compound; space group; case; method; remark; result
tantalum; Im-3m, no. 229; random distribution of In on the Ta sublattice, 12.0 per 100 lattice sites, atoms at rest, averaged over directions; PBEsol + Kubo-Greenwood; -; "residual resistivity 75.6 μΩ cm; residual resistivity per defect concentration 6.3 μΩ cm per % of sites"
ruthenium; P63/mmc, no. 194; random distribution of Hf on the Ru sublattice, 12.0 per 100 lattice sites, atoms at rest, averaged over directions; PBEsol + Kubo-Greenwood; -; "residual resistivity 53.3 μΩ cm; residual resistivity per defect concentration 4.4 μΩ cm per % of sites"
Ni48Al12C40 in amorphous form; -; melt-quenched, atoms at rest; LDA + Kubo-Greenwood on PBEsol geometries; "the same calculation in r2SCAN missed its lab check on glasses; some light atoms bonded to each other; not fully relaxed; a learned potential made the glass"; residual resistivity 230 μΩ cm
Al2La; Fd-3m; randomly placed Al vacancies, 5.9 per 100 lattice sites, or 9% of the Al sites, atoms at rest, averaged over directions; r²SCAN + Kubo-Greenwood on PBEsol geometries; -; "residual resistivity 105 μΩ cm; residual resistivity per defect concentration 18 μΩ cm per % of sites"
Al; Fm-3m; randomly placed In atoms on Al sites, 25.0 per 100 lattice sites, atoms at rest, averaged over directions; LDA + Kubo-Greenwood on PBEsol geometries; a cell changed shape, which a film might not allow; "residual resistivity 5.4 μΩ cm; residual resistivity per defect concentration 0.22 μΩ cm per % of sites"
TiSi2; Fddd; randomly placed Pd atoms on Ti sites, 2.9 per 100 lattice sites, or 9% of the Ti sites, atoms at rest, averaged over directions; r²SCAN + Kubo-Greenwood on PBEsol geometries; -; "residual resistivity 120 μΩ cm; residual resistivity per defect concentration 42 μΩ cm per % of sites"
rhodium silicide; Pnma, no. 62; random distribution of silicon vacancies, 12.0 per 100 lattice sites, or 24% of the Si sites, atoms at rest, averaged over directions; PBEsol + Kubo-Greenwood; "the lattice partly rebuilt itself on relaxing; a cell changed shape, which a film might not allow; not fully relaxed"; "residual resistivity 172 μΩ cm; residual resistivity per defect concentration 14 μΩ cm per % of sites"
W; Im-3m; randomly placed Ta atoms on W sites, 6.0 per 100 lattice sites, atoms at rest, averaged over directions; LDA + Kubo-Greenwood on PBEsol geometries; "the extrapolation to zero broadening is over 20% unsure; spin-orbit coupling, which is left out, would probably raise it"; "residual resistivity 1.8 μΩ cm; residual resistivity per defect concentration 0.30 μΩ cm per % of sites"
Al3Sc; Pm-3m; randomly placed Ir atoms on Al sites, 2.9 per 100 lattice sites, or 4% of the Al sites, atoms at rest, averaged over directions; r²SCAN + Kubo-Greenwood on PBEsol geometries; -; "residual resistivity 52.2 μΩ cm; residual resistivity per defect concentration 18 μΩ cm per % of sites"
nickel monoaluminide; Pm-3m, no. 221; random distribution of Ge on the Al sublattice, 25.0 per 100 lattice sites, or 50% of the Al sites, atoms at rest, averaged over directions; LDA + Kubo-Greenwood on PBEsol geometries; -; "residual resistivity 18.2 μΩ cm; residual resistivity per defect concentration 0.73 μΩ cm per % of sites"
molybdenum; Im-3m, no. 229; random distribution of Cu on the Mo sublattice, 3.0 per 100 lattice sites, atoms at rest, averaged over directions; LDA + Kubo-Greenwood on PBEsol geometries; -; "residual resistivity 19.7 μΩ cm; residual resistivity per defect concentration 6.6 μΩ cm per % of sites"
rhodium; Fm-3m, no. 225; random distribution of W on the Rh sublattice, 12.0 per 100 lattice sites, atoms at rest, averaged over directions; r²SCAN + Kubo-Greenwood on PBEsol geometries; -; "residual resistivity 29.7 μΩ cm; residual resistivity per defect concentration 2.5 μΩ cm per % of sites"
cobalt disilicide; Fm-3m, no. 225; random distribution of Al on the Si sublattice, 5.8 per 100 lattice sites, or 9% of the Si sites, atoms at rest, averaged over directions; r²SCAN + Kubo-Greenwood on PBEsol geometries; -; "residual resistivity 8.1 μΩ cm; residual resistivity per defect concentration 1.4 μΩ cm per % of sites"
iron disilicide; P4/mmm, no. 123; random distribution of Si on the Fe sublattice, 6.2 per 100 lattice sites, or 19% of the Fe sites, begun with parallel moments, atoms at rest, averaged over directions, two spin channels in parallel; r²SCAN + Kubo-Greenwood on PBEsol geometries; "spin mixing could raise it; the true value may be far higher, owing to localization; the host has few or slow carriers, so it may be off severalfold; some moments ended antiparallel, which may not be the lowest order; a cell changed shape, which a film might not allow; this functional tends to overestimate metals' moments"; "residual resistivity 339 μΩ cm; residual resistivity per defect concentration 54 μΩ cm per % of sites"
Ti72B18N10 in amorphous form; -; melt-quenched, atoms at rest; LDA + Kubo-Greenwood on PBEsol geometries; "the same calculation in r2SCAN missed its lab check on glasses; a learned potential made the glass"; residual resistivity 172 μΩ cm
dicobalt silicide; Pnma, no. 62; random distribution of Co on the Si sublattice, 6.2 per 100 lattice sites, or 19% of the Si sites, begun with parallel moments, atoms at rest, averaged over directions, two spin channels in parallel; r²SCAN + Kubo-Greenwood on PBEsol geometries; "may be somewhat high, as the method gives the perfect crystal a resistivity too; spin mixing could raise it; unreliable and perhaps mostly an artifact, as the method gives even the perfect crystal a sizable resistivity; the host has few or slow carriers, so it may be off severalfold; functionals differ widely on it; any ferromagnetism of this host is weak, and may not be real; this functional tends to overestimate metals' moments"; "residual resistivity 69.3 μΩ cm; residual resistivity per defect concentration 11 μΩ cm per % of sites"